First-principles data

compound, symmetry, system, theory, remark, result
HfTi₆N₇, R-3, -, r²SCAN, -, modulus of rigidity 189 GPa; elastic modulus 465 GPa
(010)-oriented Sr₂CuGeSi₂ surface, Fmmm, -, r²SCAN, -, surface energy σ 1.16 J/m^2
(20-1)-oriented Ca₃Al₂As₄ surface, C2/c, -, r²SCAN, may be polar, surface energy σ 0.76 J/m^2
Ta₃S₂, Aem2, -, r2SCAN+rVV10, -, E_f -0.89 eV/atom
Zn₁₅NbO₁₆, Cm, -, r²SCAN, -, density ρ 5.61 g/cm^3; E_compound − E_competing phases 101 meV/atom; cohesive energy Ec 3.91 eV/atom; electronic density of states at the Fermi level N(EF) 0.13 per eV per atom
SrCaSn, Pnma, "neutral vacant calcium site (Va_{Ca}), Ca-rich", r²SCAN, -, formation energy E_f 2.49 eV
MnPtBe2, Fm-3m, (331) surface, r²SCAN, -, work function 4.43 eV
Y₅Sb₃, P6₃/mcm, -, PBEsol, -, modulus of rigidity 42 GPa; elastic modulus 106 GPa
YScIn, P63/mmc, -, r2SCAN+rVV10, -, E_f -0.47 eV/atom
Ba₁₆Zr₇WO₃₂, P4/mmm, -, r2SCAN0, -, theoretical band gap 2.48 eV
(100)-oriented NbIr surface, Pmma, -, "BEEF-vdW, on RPBE's structures", -, adsorption energy ΔE_H calculated with the BEEF-vdW functional -0.68 eV
ScZr₂N₃, Immm, -, r2SCAN+rVV10, -, average volume per atom 11.7 Å^3/atom
Mg₂Co₃Si, R-3m, -, PBEsol, -, net magnetic moment μ 0.41 μB per atom
Ta16GaC8As7, P-6m2, -, r²SCAN, -, E_f -0.65 eV/atom
Fe₈Ni, R-3, -, r²SCAN, -, E_f -0.04 eV/atom
Co₂MnSn, Fm-3m, -, r²SCAN, -, density ρ 9.18 g/cm^3; E_compound − E_competing phases -14 meV/atom; cohesive energy Ec 4.09 eV/atom; electronic density of states at the Fermi level N(EF) 0.39 per eV per atom
(201)-oriented Er₄SiTe₃ surface, Cmmm, -, r²SCAN, -, adsorption energy of intact NH₃ (r²SCAN) -1.10 eV
Zr2N2S, P-3m1, -, r²SCAN, -, density ρ 5.52 g/cm^3; E_compound − E_competing phases 11 meV/atom; cohesive energy Ec 6.74 eV/atom
Tl₂PbCr₂O₈, R-3m, -, HSE06, -, theoretical direct gap Eg^dir 3.24 eV
ludwigite-type Ni₂CrO₂(BO₃), -, neutral vacant oxygen site (Va_{O}), r2SCAN+U, -, net moment change per monovacancy (ΔM_vac) 0.00 μ_B
(10-10)-oriented Os₂B₃ surface, P6₃/mmc, -, the study of adsorption in HSE06+D4 (starting from r2SCAN's structures), -, E_ads(H) from HSE06+D4 -0.88 eV; energy of adsorption of CO from the D4-corrected HSE06 hybrid functional -2.73 eV; hydrogen adsorption energy minus CO adsorption energy from HSE06 with the D4 dispersion correction 1.85 eV
Sc₂CoSi₂, C2/m, -, r²SCAN, -, modulus of rigidity 84 GPa; elastic modulus 205 GPa
Ca₃PbTi₈F₄₀, Cm, -, PBE0, -, net magnetic moment μ 0.00 μB per atom
(0001)-oriented hexagonal FeGe surface, P6/mmm, slab: large, RPBE, -, RPBE-calculated oxygen adsorption energy ΔE_O* 0.188 eV